First-principles data

At the transition-state theory on r2SCAN+rVV10 level, a single Cu adatom on Al(111) with Bi in a quarter of its top layer (remark: not checked against measurements; the adatom is metastable, as it's lower once it enters or rearranges the surface; the adatom is partly embedded, or the surface buckles under it; the added element's arrangement is assumed; the prefactor is assumed, and may be tenfold off) shows a Γ_hop per path in the easiest direction at 25 °C of 2.3e+06 s⁻¹, a Γ_hop per path in the easiest direction at 100 °C of 5.7e+07 s⁻¹, a Γ_hop per path in the easiest direction at 250 °C of 2.4e+09 s⁻¹ and a Γ_hop per path in the easiest direction at 400 °C of 2e+10 s⁻¹.
At the transition-state theory on PBEsol level, an isolated Ti adatom on graphene under 1.5% biaxial tensile strain (remark: the same calculation in r2SCAN+rVV10 missed its lab check on barriers; a closer site of lower spin may have been missed; the prefactor is assumed, and may be tenfold off) shows a Γ_hop per path in the easiest direction at 25 °C of 7.0 s⁻¹, a Γ_hop per path in the easiest direction at 100 °C of 2200 s⁻¹, a Γ_hop per path in the easiest direction at 250 °C of 1.7e+06 s⁻¹ and a Γ_hop per path in the easiest direction at 400 °C of 7.1e+07 s⁻¹.
At the transition-state theory on r2SCAN+rVV10 level, a single W adatom on Mo(110) with Zr in a quarter of its top layer (remark: not checked against measurements; the added element's arrangement is assumed) shows a Γ_hop per path in the easiest direction at 25 °C of 3e-25 s⁻¹, a Γ_hop per path in the easiest direction at 100 °C of 8.2e-18 s⁻¹, a Γ_hop per path in the easiest direction at 250 °C of 2.4e-09 s⁻¹ and a Γ_hop per path in the easiest direction at 400 °C of 0.00012 s⁻¹.
According to transition-state theory on rev-vdW-DF2 with r2SCAN+rVV10's prefactor, a single Re atom adsorbed on clean MgO(100) (remark: the same calculation in r2SCAN+rVV10 missed its lab check on barriers; assumes that the spin changes freely along the path) has a Γ_hop per path in the easiest direction at 25 °C of 2000 s⁻¹, a Γ_hop per path in the easiest direction at 100 °C of 140000 s⁻¹, a Γ_hop per path in the easiest direction at 250 °C of 1.9e+07 s⁻¹ and a Γ_hop per path in the easiest direction at 400 °C of 2.8e+08 s⁻¹.